First-principles data

r2SCAN gives La4 O1 Pt2 [I4/mmm, no. 139] an unscreened Drude plasma energy of 2.84 eV, a smallest eigenvalue of the unscreened plasma frequency tensor of 1.49 eV, a lowest plasmon frequency of 8.06 eV, a solar absorptance of an opaque sample of 49 %, a daylight transmission at 10 nm thickness of 38 % and a bandwidth of hyperbolic dispersion of 0.00 eV.

r2SCAN gives Al1 Ga2 Ta1 [I-4m2, no. 119] an unscreened Drude plasma energy of 2.19 eV, a smallest eigenvalue of the unscreened plasma frequency tensor of 1.94 eV, a solar absorptance of an opaque sample of 49 %, a daylight transmission at 10 nm thickness of 16 % and an interband ε_2 averaged over 800–2500 nm of 11.

r2SCAN predicts that Ti2IrPdCu2Al2 [P-4m2] has an unscreened Drude plasma energy of 3.08 eV, a lowest plasmon frequency of 16.03 eV, a localized surface plasmon resonance quality factor −ε_1/ε_2 at 633 nm of 0.01, a solar absorptance of an opaque sample of 48 %, a daylight transmission at 10 nm thickness of 28 % and a bandwidth of hyperbolic dispersion of 0.00 eV.

r2SCAN gives gamma-Co2Zn11 an unscreened Drude plasma energy of 3.56 eV, a lowest plasmon frequency of 13.28 eV, a solar absorptance of an opaque sample of 40 %, a daylight transmission at 10 nm thickness of 13 % and an interband ε_2 averaged over 800–2500 nm of 32.

r2SCAN predicts that Au3 Cu3 Pd1 [R-3, no. 148] has an unscreened Drude plasma energy of 7.05 eV, a smallest eigenvalue of the unscreened plasma frequency tensor of 6.98 eV, a localized surface plasmon resonance quality factor −ε_1/ε_2 at 633 nm of 0.65, a solar absorptance of an opaque sample of 28 %, a daylight transmission at 10 nm thickness of 34 % and a bandwidth of hyperbolic dispersion of 0.00 eV.

r2SCAN gives Ge2 Ir1 [Cmce, no. 64] an unscreened Drude plasma energy of 4.97 eV, a smallest eigenvalue of the unscreened plasma frequency tensor of 3.13 eV, a lowest plasmon frequency of 20.35 eV, a solar absorptance of an opaque sample of 45 %, a daylight transmission at 10 nm thickness of 30 % and a bandwidth of hyperbolic dispersion of 0.20 eV.

r2SCAN gives Al2 Pd1 Ta1 [P4/mmm, no. 123] an unscreened Drude plasma energy of 4.64 eV, a smallest eigenvalue of the unscreened plasma frequency tensor of 4.42 eV, a lowest plasmon frequency of 17.74 eV, a solar absorptance of an opaque sample of 43 %, a daylight transmission at 10 nm thickness of 22 % and a bandwidth of hyperbolic dispersion of 0.00 eV.

r2SCAN predicts that In6 Sr1 Zn1 [P4/mmm, no. 123] has an unscreened Drude plasma energy of 5.12 eV, a smallest eigenvalue of the unscreened plasma frequency tensor of 3.32 eV, a lowest plasmon frequency of 10.97 eV, a localized surface plasmon resonance quality factor −ε_1/ε_2 at 633 nm of 0.34, a solar absorptance of an opaque sample of 30 % and a daylight transmission at 10 nm thickness of 17 %.

r2SCAN predicts that Ga2 Mg1 Rh1 Sc4 [R-3m, no. 166] has an unscreened Drude plasma energy of 3.36 eV, a smallest eigenvalue of the unscreened plasma frequency tensor of 3.29 eV, a lowest plasmon frequency of 13.40 eV, a solar absorptance of an opaque sample of 46 %, a daylight transmission at 10 nm thickness of 25 % and a bandwidth of hyperbolic dispersion of 0.00 eV.

r2SCAN predicts that UNiSb2 [P4/nmm] has an unscreened Drude plasma energy of 2.93 eV, a smallest eigenvalue of the unscreened plasma frequency tensor of 1.58 eV, a lowest plasmon frequency of 15.84 eV, a localized surface plasmon resonance quality factor −ε_1/ε_2 at 633 nm of 0.18, a solar absorptance of an opaque sample of 44 % and a daylight transmission at 10 nm thickness of 33 %.

r2SCAN gives N1 Sc3 Si1 [P4/mbm, no. 127] an unscreened Drude plasma energy of 3.07 eV, a lowest plasmon frequency of 15.06 eV, a solar absorptance of an opaque sample of 56 %, a daylight transmission at 10 nm thickness of 38 %, a bandwidth of hyperbolic dispersion of 0.00 eV and an interband ε_2 averaged over 800–2500 nm of 17.

r2SCAN predicts that Al4 Cu1 Pt1 Sc2 [Amm2, no. 38] has an unscreened Drude plasma energy of 3.30 eV, a smallest eigenvalue of the unscreened plasma frequency tensor of 2.11 eV, a lowest plasmon frequency of 15.71 eV, a localized surface plasmon resonance quality factor −ε_1/ε_2 at 633 nm of 0.12, a solar absorptance of an opaque sample of 44 % and a daylight transmission at 10 nm thickness of 23 %.